Computed values

formula	symmetry	system	theory	remark	result
monoclinic Ga₂O₃	-	K_Ga, charge +2, spin 2, on the Ga site with 4 O at a mean 1.84 Å, about C1 symmetry, nucleus: K with 5 O at 2.23 to 3.12 Å, part of the defect, 2.23 Å from the atom with the most spin	r2SCAN on HSE06 geometries	a lower, rearranged state exists; the ground state is unsure	quadrupole coupling eQVzz/h of ³⁹K 3.24 MHz; net spin on the atom (in its Voronoi cell) 0.076 electrons
clean rutile SnO₂(110)	-	reaction Hf(NMe2)4 → Hf(NMe2)3* + NMe2* (dissociative adsorption), 1.29 nm² simulation cell	RPBE//r2SCAN+rVV10	not checked against measurements; charge probably enters the slab's conduction band, so it's sensitive to the k-mesh and method; sensitive to the slab's thickness	reaction energy (from the separated reactants to the product, at the best site found) -1.15 eV
gaseous TeO2	-	name: tellurium dioxide	binary-encounter-Bethe (BEB) theory on G0W0 levels//ωB97X-D3(BJ)	not checked against measurements	total electron-impact ionization cross section at 12 eV 0.164 Å²; total electron-impact ionization cross section at 15 eV 1.02 Å²; total electron-impact ionization cross section at 20 eV 2.68 Å²; total electron-impact ionization cross section at 30 eV 5.00 Å²; total electron-impact ionization cross section at 50 eV 7.04 Å²; total electron-impact ionization cross section at 70 eV 7.59 Å²
bare GaN(10-10)	-	Al atom (bonded to 2 C and Cl, and to N of the surface) of intact adsorbed AlMe2Cl, coverage 1.01 per nm²	PBEsol ΔSCF on r2SCAN+rVV10 geometries	its lab check passed, but had no case like this; its calibration, in a metal, may not carry over; at best metastable, as a reacted form is lower	core-level Al 2p3/2 binding energy (from the vacuum level of the adsorbate-free surface, calibrated to one measured line) 77.82 eV
wurtzite BeO	-	Hᵢ–F_O, defect charge of -2	r2SCAN	such values missed their lab check	initial-state O 1s binding-energy shift from the perfect crystal (one atom 4.4 Å from the defect's centre) -2.04 eV
Si(111), with one OH on each top Si atom	-	band of the antisymmetric C-H stretch of CH3 bonded to Si (6 modes per cell) at the reacting site after the step O-H* + SiMe3(NMe2) → O-SiMe3* + HNMe2, 1.2 nm² cell	r2SCAN+rVV10	an idealized termination; the product may have lower forms	harmonic wavenumber (intensity-weighted mean) 3098 cm-1; anharmonic wavenumber (Morse estimate) 2970 cm-1; harmonic wavenumber with D in place of H 2291 cm-1
O on N's site with added H near the interface of Al2O3 on GaN(0001)	-	6.2 Å into the GaN from interface 2, the N face, (000-1), of GaN against Al2O3	HSE06	one site in one model; the passivant doesn't stay bonded at the defect; not checked against measurements	binding energy (positive if bound) relative to a free H atom (Fermi level at the VBM of GaN) 2.73 eV; binding energy (positive if bound) relative to a free H atom (Fermi level at mid-gap of GaN) 1.13 eV; binding energy (positive if bound) relative to a free H atom (Fermi level at the CBM of GaN) 1.43 eV
clean Co(0001)	-	surface Co atom (bonded to 9 Co, and to C and O of the adsorbate; 0.1 Å above the adsorbate-free surface's top heavy atom) beside intact adsorbed butanal, surface concentration Γ = 1.19 nm⁻²	r2SCAN ΔSCF on r2SCAN+rVV10 geometries	its lab check passed, but had no case like this; about the mean of a spin-split line	core-level Co 2p3/2 binding-energy shift (relative to the substrate's own line) 0.01 eV; initial-state part of the Co 2p3/2 shift (relative to the substrate's own line) -0.15 eV; final-state (screening) part of the Co 2p3/2 shift (relative to the substrate's own line) 0.16 eV
amorphous multicomponent oxide with In, Ga and Zn cations in a mole ratio of 1:2:1	-	O atom (bonded to 2 In and 2 Zn; 2.79 Å from the defect) at an O vacancy holding one H (charge +1; as H on metal; the missing O was bonded to 1 In and 2 Ga; nearest metals Ga at 1.8 Å, In at 2.3 Å, Zn at 2.8 Å, Zn at 2.8 Å and Zn at 3.1 Å)	r2SCAN	such values missed their lab check; a learned potential made the glass; the sign means little, as η is near 1	quadrupole coupling C_Q of ¹⁷O -1.97 MHz; field-gradient asymmetry η 0.95
amorphous ternary oxide containing gallium and zinc in a mole ratio of 1 to 5	-	O atom (bonded to 4 Zn at 1.96 to 2.00 Å) (the lower in coupling of 2 such), non-defective cell, melt-quench realization 4	r2SCAN	such values missed their lab check; a learned potential made the glass	quadrupole coupling C_Q of ¹⁷O -1.71 MHz; field-gradient asymmetry η 0.38
Ir	Fm-3m, #225	cleavage fracture on a (111) plane decorated with Te_Ir substitutional defects, 3.91 Te atoms/nm² (1 per 4 primitive surface cells), charge-neutral supercell, cleaved between atomic layers 2.22 Å apart	r2SCAN+rVV10 on r2SCAN geometries	not checked against measurements	relaxed work of separation (both faces together) 3.79 J/m²
F occupying the oxygen site in amorphous 1:3:2 In-Ga-Zn oxide	-	O site originally coordinated by Ga (1.89 Å) and three Zn (1.99, 1.99, 2.00 Å), EF at the CBM, referenced to ½F₂ and ½O₂	HISS	a learned potential made the glass; not checked against measurements; one site in one model	formation energy (charge +1) -0.34 eV
aqueous conversion of [Cu(C7H6N2)(H2O)5]²⁺ (octahedral, doublet, ligand bound by 1 ring N, protonated at ring N) to [Cu(C7H6N2)(H2O)4]²⁺ (square pyramidal, doublet, ligand bound by 1 ring N, protonated at ring N)	-	balanced by liquid water; ligand, in any protonation state: benzimidazole	LC-ωPBE-D3(BJ)/SMD//B3LYP-D4 with no outer waters	not checked against measurements	standard Gibbs energy change at 25 °C -3.4 kJ/mol
gaseous HfCp2(OH)2	-	name: bis(cyclopentadienyl)dihydroxohafnium	binary-encounter-Bethe (BEB) theory on G0W0 levels//ωB97X-D3(BJ)	not checked against measurements	total electron-impact ionization cross section at 70 eV 32.8 Å²; total electron-impact ionization cross section at 100 eV 32.0 Å²; total electron-impact ionization cross section at 200 eV 25.5 Å²; total electron-impact ionization cross section at 500 eV 15.1 Å²; total electron-impact ionization cross section at 1000 eV 9.15 Å²
Al substituting for Ni at the coincidence interface of Pnma NiSi(010) with two sheets of graphene	-	one solute atom per 1.13 nm², matched at 4:21 surface cells, rotated by 12.6°, graphene strained by 2.4% and 1%	rev-vdW-DF2	the same calculation in r2SCAN missed its lab check; an idealized interface, with no sites tried inside the graphene	Rice-Wang change in the work of separation per solute atom (negative if embrittling) (solute on the NiSi fracture surface) -0.07 eV
IrSi	Pnma, #62	antimony diffusion via vacancies, Si-substitutional, in a pair with V_Si, axes chosen so that c > a > b	r2SCAN	-	Bader charge of Sb (at the transition state) 0.80 e; magnetic moment of Sb (at the transition state) 0 μB; relaxation volume (at the transition state) 6.8 Å³; shortest Sb-Ir distance (at the transition state) 2.56 Å; shortest Sb-Si distance (at the transition state) 2.81 Å
amorphous multicomponent oxide with In, Ga and Zn cations in a mole ratio of 1:4:1	-	O atom (bonded to 3 Ga at 1.83 to 1.93 Å), non-defective cell, melt-quench realization 7	r2SCAN	such values missed their lab check; a learned potential made the glass	quadrupole coupling C_Q of ¹⁷O 6.10 MHz; field-gradient asymmetry η 0.17
Si2N2O	Cmc21	Al on Si's site next to N on O's site, charge 0, spin 1, about C1 symmetry	HSE06	-	net spin on all the Al atoms -0.01 electrons; net spin on all the N atoms 1.98 electrons; net spin on all the O atoms 0.02 electrons; net spin on all the Si atoms 0.01 electrons
RuAl(110) with 4.0 F per nm² on its terrace	-	etch step *RuF2 + *F → RuF3(g) (the Ru is an adatom, and takes F from the terrace), 1.00 nm² cell	transition-state theory on RPBE//r2SCAN+rVV10	not checked against measurements; a higher saddle may lie on the way; its electronic state is in doubt; r2SCAN+rVV10's magnetism here may be an artefact; the products lie above the transition state	log10 of the rate constant of crossing the barrier in s⁻¹ (25 °C) -2.2; log10 of the rate constant of crossing the barrier in s⁻¹ (250 °C) 4.3; log10 of the rate constant of crossing the barrier in s⁻¹ (600 °C) 7.8
beta-Si₃N₄	P6₃/m, #176	Hᵢ–V_Si, spin-polarized, total moment 1 μB at charge state -2 and 0 μB at charge state -3	DD-r2SCAN	one charge is never the lowest (negative U)	mass-weighted displacement ΔQ between the charge states (-2/-3) 1.29 amu^½ Å; largest displacement of an atom between the charge states (-2/-3) 0.13 Å
Si vacancy with added H near the interface of nitrided SiO2 on 4H-SiC(11-20)	-	interface 1, 2.2 Å inside the 4H-SiC	HISS	one site in one model; the defect moves or rebonds away from this site; includes a wider rearrangement of the stack; a broken-symmetry spin state; not checked against measurements	passivation reaction energy (negative if exothermic) exchanging atoms with H2 molecules (Fermi level at mid-gap of 4H-SiC) -1.44 eV
a bilayer of ZrSSe (Se-Zr-S from the bottom) on SnS2 in AbC AcB stacking	-	sites lettered from the bottom, anions in capitals, strained to a common lattice	rev-vdW-DF2	not checked against measurements; sensitive to the choice of valence shells	interlayer spacing between the facing atomic planes 3.037 Å
4H-SiC	-	S_C–B_Si, 4H polytype, charge 0, spin 1/2, on the hexagonal site of C and the hexagonal site of Si, about Cs symmetry, nucleus: B with 3 C at 1.69 Å and 1 S at 2.09 Å, part of the defect, 3.61 Å from the atom with the most spin	DD-PBE0 on HSE06 geometries	the cell is far too small for this state; sensitive to the k-mesh	isotropic ¹¹B hyperfine coupling a 0.21 MHz; axial ¹¹B hyperfine coupling b (A∥ = a + 2b) 0.14 MHz; quadrupole coupling eQVzz/h of ¹¹B 2.85 MHz; net spin on the atom (in its Voronoi cell) 0.001 electrons
clean amorphous Al₂O₃ surface	-	surface Al atom (bonded to 4 O, and to O of the adsorbate; 1.1 Å below the adsorbate-free surface's top heavy atom) beside intact adsorbed MeOH, surface concentration Γ = 0.90 nm⁻²	HSE06 ΔSCF on r2SCAN+rVV10 geometries	one small patch, and a learned potential made the glass; at best metastable, as a reacted form is lower	core-level Al 2p3/2 binding-energy shift (relative to the substrate's own line) 0.42 eV
baddeleyite (ZrO₂)	-	Tc_Zr, charge 0, spin 3/2, about C1 symmetry, nucleus: O with 1 Tc at 1.97 Å and 2 Zr at 2.09 to 2.11 Å, 1.97 Å from the atom with the most spin	r2SCAN on HSE06 geometries	in a test radical the isotropic part was over 25% off the all-electron value	isotropic ¹⁷O hyperfine coupling a -3.63 MHz; axial ¹⁷O hyperfine coupling b (A∥ = a + 2b) 2.65 MHz
Tl-doped 4H-SiC (P6₃mc, 1.56% of C sites substituted, 7.6×10²⁰ cm⁻³)	-	periodically repeated neutral dopants, h site coordinated by 4 Si, r2SCAN lattice constants of the pristine host, site symmetry 3m, no SOC	HSE06 on r2SCAN geometries	not checked against measurements; another form is close in energy, and other methods may prefer it	shift on doping of the lowest level into which the conduction band edge splits (minority spin) -0.140 eV; spectral weight of the lowest level into which the conduction band edge splits (minority spin) 21 %; shift on doping of the second-lowest level into which the conduction band edge splits (minority spin) 0.063 eV; spectral weight of the second-lowest level into which the conduction band edge splits (minority spin) 72 %
2H-AlN	-	Zn_Al–Hf_Al, charge -1, spin 1/2, about Cs symmetry, nucleus: N with 4 Al at 1.87 to 1.90 Å, 3.66 Å from the atom with the most spin, mean of 2 alike	r2SCAN on HSE06 geometries	in a test radical the isotropic part was over 25% off the all-electron value	isotropic ¹⁴N hyperfine coupling a 15.7 MHz; axial ¹⁴N hyperfine coupling b (A∥ = a + 2b) 1.09 MHz
epitaxial Al₀.₂₅Ga₀.₇₅N constrained to the in-plane lattice of its GaN(0001) substrate	-	N atom (bonded to 1 Al at 1.90 Å and 3 Ga at 1.95 to 2.00 Å; 3.1 Å from the defect's centre; 6.1 Å into the Al0.25Ga0.75N from the interface at the Ga face (0001) of GaN) at an N vacancy (charge 0; spin moment 1 μB; 6.1 Å into the Al0.25Ga0.75N from the interface at the Ga face (0001) of GaN) in a stack	PBEsol ΔSCF on HSE06 geometries	atoms' shifts narrowly missed their lab check; one small model of the interface; the alloy is an ordered stand-in; the mean of any spin-split line; includes this model's interface dipole	core-level N 1s binding-energy shift (relative to the mean line inside the GaN without the defect) -0.12 eV
single Cl atom bound to the Al/Co-terminated CoAl(110) slab already bearing 5.5 P adatoms per nm²	-	periodic surface cell of 0.91 square nanometres	rev-vdW-DF2	this method missed its lab check on clean surfaces	adsorption energy (negative if bound) -2.86 eV; change in adsorption energy from the clean surface (positive if weaker) 0.95 eV
α-cristobalite SiO₂ (101) with silanol number αOH = 4.9 nm⁻² (single silanols)	-	C atom (in C9H24N3O3Zr; bonded to H, N, C and O) of the adsorbed product of the step O-Zr(NEtMe)3* + O3 → O-Zr(NEtMe)2(NMeCHMe-OOOH)* (earlier: Zr(NEtMe)4 binds at O-H and loses NEtMe as HNEtMe), surface concentration Γ = 0.61 nm⁻²	HSE06 ΔSCF on r2SCAN+rVV10 geometries	not checked against measurements; the product may have lower forms	core-level C 1s binding-energy shift (relative to C bonded to 2 H, N and C in gaseous Zr(NEtMe)4) 1.42 eV
Cl/Ge(100)-(2×1) (two Cl per dimer, one on each atom)	-	one impact of a neutral 25 eV Ar atom, normal incidence aimed 0.71 Å from one Ge and 1.29 Å from another, these lying 2.6 Å and 4.0 Å below the top respectively, slab at 0 K, host's highest atom as depth zero with negative values above it	r2SCAN molecular dynamics	one trajectory, not a mean	gain in potential energy (at 1.2 fs) -0.03 eV; gain in potential energy (at 7.1 fs) 0.04 eV; gain in potential energy (at 13 fs) 0.43 eV; gain in potential energy (at 19 fs) 1.41 eV; gain in potential energy (at 25.2 fs) 2.19 eV; gain in potential energy (at 31.4 fs) 1.61 eV
anatase TiO₂(001) after O-to-Br exchange of 3.1 O atoms/nm² (2 Br per O removed), starting from the clean surface	-	in-plane supercell area: 1.28 nm2	HSE06//r2SCAN+rVV10	a rebuilt layer, which a real surface needn't reach; the starting surface has a lower form	highest occupied level of the slab's upper half (relative to vacuum) -8.07 eV; lowest unoccupied level of the slab's upper half (relative to vacuum) -5.25 eV